Task: estimate the RPBE result for Te segregant at the coincidence interface between Cu(111) and β-Si3N4(0001) (one solute atom per 0.50 nm², matched at 9:1 surface cells, rotated by 0°, Si3N4 strained by -0.3% and -0.3%) (remark: not checked against measurements; an idealized interface, with no sites tried inside the Si3N4).
Answer: E_seg at the most favorable segregation site, relative to a substitutional site in bulk Cu (negative if bound) -0.86 eV

Q: What does r2SCAN+rVV10 on rev-vdW-DF2 geometries give for an ordered monolayer of the sulfonic acid C6H6O3S (R-SO3H → RSO3* + H*, R = phenyl, H* on a surface anion) on bare (001)-oriented monoclinic ZrO2 surface (remark: not checked against measurements; the surface may rebuild to a lower form; a small difference, which magnifies errors; at one density or more, includes a rearrangement of the surface)?
A: The ΔE_rxn per additional molecule for a coverage change from 2.48 to 3.73 nm⁻² (exothermic if negative) is -2.6 eV.

Task: estimate the HSE result for substitutional Os in C in Fd-3m (charge -1, spin 1/2, about C3v symmetry, nucleus: C with 4 C at 1.52 to 1.55 Å, 4.03 Å from the atom with the most spin, mean of 3 alike).
Answer: A_iso(¹³C) 24.4 MHz, ¹³C anisotropic hyperfine parameter b (A∥ = a + 2b) 1.40 MHz, spin density integrated over the atom's Voronoi cell 0.013 electrons, net s-electron spin within the atom's projector augmented-wave sphere 0.003 electrons and p-orbital spin population in the atom's PAW sphere 0.007 electrons

Task: estimate the r²SCAN result for an O atom (bonded to 1 In and 2 Ga; 2.75 Å from the defect) at interstitial H (charge +1; as a hydroxyl; nearest metals Ga at 2.2 Å, Ga at 2.5 Å, In at 2.6 Å, Ga at 2.8 Å and Ga at 3.0 Å) in indium gallium oxide (amorphous, 1 In per 5 Ga) (remark: not checked against measurements; a learned potential made the glass; without the cell's charged background, about 0.2 eV higher per unit of positive charge; with the core hole its sign may differ).
Answer: O 1s binding energy shift in the initial-state approximation, relative to the O mean in the pristine film 0.00 eV and initial-state ΔBE(O 1s) vs. the same atom without the defect 0.08 eV

Task: estimate the HSE result for a complex of Sr substituting for Hf and a H interstitial defect in o-HfO2 in Pca2_1 (in its lowest form at each charge) (remark: not checked against measurements).
Answer: relaxation volume of the defect with charge -1, electron chemical potential at the VBM 15.0 Å3, V_rel (q = -1, E_F = CBM) 13.6 Å3, dE_f/dε_∥ ((001) biaxial strain, tension positive, charge state -1, E_F = E_VBM) -270 meV/% and formation energy change per unit tensile strain under [100] uniaxial stress, q = -1, E_F at the valence band maximum -60 meV/%

Task: estimate the rev-vdW-DF2 result for an ordered monolayer of the thiol C11H24S (R-SH → RS* + H*, R = undecyl, H* on a surface anion) on uncoated rutile-phase SnO2(110) (4.66 molecules per nm², 2 per cell) (remark: this kind of calculation missed its lab check; sensitive to the slab's thickness; such tilts were far too large).
Answer: tail tilt ⟨θ⟩ from the surface normal 36 deg

Q: What does ωB97X-D3(BJ) give for gaseous V(NHMe)4⁻ (triplet, anion of: tetrakis(methylamido)vanadium)?
A: The zero-point energy is 5.759 eV.

Task: estimate the r2SCAN+rVV10 on rev-vdW-DF2 geometries result for an ordered monolayer of the thiol C11H25NS (R-SH → RS* + ½ H2, R = 11-aminoundecyl) on adsorbate-free Ta(110) surface (4.35 molecules per nm², 1 per cell) (remark: this kind of calculation missed its lab check; such changes were mostly too negative; its size may be too small, as electrons may leak into the layer).
Answer: work function difference (coated minus uncoated) -3.39 eV

Task: estimate the r2SCAN+rVV10 on rev-vdW-DF2 geometries result for an ordered monolayer of the carboxylic acid C12H22O2 (R-COOH → RCOO* + ½ H2, R = undec-10-enyl) on adsorbate-free Al(111) surface (4.15 molecules per nm², 2 per cell) (remark: this kind of calculation missed its lab check; such changes were mostly too negative; a thicker slab binds a little more weakly).
Answer: work function difference (coated minus uncoated) -1.41 eV

Task: estimate the r²SCAN result for Ga on Si's site near the interface of Si3N4 on the polar faces of GaN (4.0 Å into the amorphous Si3N4 from interface 1, the Ga face, (0001), of GaN against Si3N4, at a site bonded to 4 N) (remark: one site in one model; one charge is only metastable; the glass itself may hold the carrier; its rebonding leaves an atom further out short of a bond; involves a charge at which the stack's own anions bond to each other; the same calculation in HSE06 missed its lab check).
Answer: (+1/-1) charge transition level above the VBM of GaN 0.39 eV

Q: What does BEEF-vdW + harmonic transition-state theory on rescaled rev-vdW-DF2 geometries and vibrations give for outward boron transport at the (100)-oriented tungsten surface (1.2 B atoms/nm², from its most stable site up to 2.15 Å deep to that on the surface) (remark: not checked against measurements; a host atom moved far off its site; the saddle leads to a state with a displaced host atom)?
A: The log₁₀(k/s⁻¹) at 200 °C is 5.1, the log₁₀(k/s⁻¹) at 300 °C is 6.5 and the log₁₀(k/s⁻¹) at 400 °C is 7.5.

Q: What does PBEsol on HSE06 geometries give for Si substituting for P in GaP (charge 0, spin 1/2, about Cs symmetry, nucleus: Ga with 3 P at 2.34 to 2.36 Å and 1 Si at 2.45 Å, 2.45 Å from the atom with the most spin) (remark: probably depends on the cell's size; sensitive to the k-mesh)?
A: The spin density integrated over the atom's Voronoi cell is 0.059 electrons.